compound & space group & case & functional & remark & ²⁹Si isotropic hyperfine coupling constant [MHz] & b(²⁹Si) (A∥ = a + 2b) [MHz] \\
\hline
4H-silicon carbide & #186 & F–vacancy complex (F$_{i}$–Va$_{Si}$), 4H polytype, charge -1, spin 1, on the hexagonal site of Si, about Cs symmetry, nucleus: Si with 4 C at 1.82 to 1.90 Å, 1.82 Å from the atom with the most spin, mean of 4 alike & PBEsol on HSE06 geometries & the isotropic part lacks core polarization & 9.15 & 0.16 \\
silicon (Si) & - & Cr–Al complex (Cr$_{i}$–Al$_{Si}$), charge +1, spin 2, about Cs symmetry, nucleus: Si with 4 Si at 2.33 to 2.42 Å and 1 Cr at 2.53 Å, 2.53 Å from the atom with the most spin, mean of 2 alike & PBEsol on HSE06 geometries & the isotropic part lacks core polarization & 5.21 & 1.17 \\
β-silicon nitride & - & Ge on the N site, charge +2, spin 1/2, on the N site with 3 Si at a mean 1.73 Å, about C1 symmetry, nucleus: Si with 3 N at 1.70 to 1.71 Å and 1 Ge at 2.23 Å, 2.23 Å from the atom with the most spin & DD-PBE0 on HSE06 geometries & this charge is never the stable one; the isotropic part lacks core polarization & -13.9 & -4.45 \\
alpha-quartz SiO2 & P3221 & C on O's site next to Ga on Si's site, charge -1, spin 1, about C1 symmetry, nucleus: Si with 3 O at 1.62 to 1.63 Å and 1 C at 1.77 Å, 1.77 Å from the atom with the most spin & r²SCAN on HSE06 geometries & the isotropic part lacks core polarization & 24.1 & 2.18 \\